First-principles data

compound & symmetry & case & theory & result & observed \\
\hline
Hf4ZrS2Se8 & P-3m1 & - & PET-OMAD-S+D3(BJ) (machine-learned potential) & softest optical mode frequency at q = 0 (negative if unstable) 18.52 cm^-1 & - \\
AuZn3 & Pm-3m & - & PBE & softest optical mode frequency at q = 0 (negative if unstable) 70.94 cm^-1 & - \\
orthorhombic LiLaVAs2 & Pmmm, No. 47 & - & PBEsol & softest optical mode frequency at q = 0 (negative if unstable) 122.0 cm^-1 & - \\
trigonal ZrSSe & P-3m1, No. 164 & using the SnSSe cell parameters & PBE+D3(BJ) & softest optical mode frequency at q = 0 (negative if unstable) 27.15 cm^-1 & - \\
cubic PbTiO3 & - & at 12 GPa & PBE & softest optical mode frequency at q = 0 (negative if unstable) -115.4 cm^-1 & - \\
cubic Cd2As2O7 & Fd-3m, No. 227 & - & MACE-MPA-0 (machine-learned potential) & softest optical mode frequency at q = 0 (negative if unstable) 85.95 cm^-1 & - \\
orthorhombic SrTiO3 & Amm2, No. 38 & using the BaTiO3 cell parameters & PBEsol & softest optical mode frequency at q = 0 (negative if unstable) -82.79 cm^-1; ε∞ (isotropic average) 5.605; isotropically averaged refractive index n(λ → ∞) 2.368 & unstrained SrTiO3 (Pm-3m): refractive index = 2.409 (single crystal, at 589 nm); unstrained SrTiO3 (perovskite, Pm-3m): electronic permittivity = 5.2 \\
hexagonal CaMnS3 & P63mc, No. 186 & - & MACE-MPA-0 (machine-learned potential) & softest optical mode frequency at q = 0 (negative if unstable) -117.5 cm^-1 & - \\
trigonal Zn2SSe & P3m1, No. 156 & - & Stillinger-Weber (force field) & softest optical mode frequency at q = 0 (negative if unstable) 98.04 cm^-1 & - \\
rhombohedral NaLaS2 & R-3m, No. 166 & - & PBEsol & softest optical mode frequency at q = 0 (negative if unstable) 112.9 cm^-1 & - \\
rhombohedral Sb2Al3As5 & R3m, No. 160 & - & SevenNet-0 (machine-learned potential) & softest optical mode frequency at q = 0 (negative if unstable) 12.90 cm^-1 & - \\
Al2InGa3As6 & P31m & - & GFN1-xTB (tight binding) & softest optical mode frequency at q = 0 (negative if unstable) 33.76 cm^-1 & - \\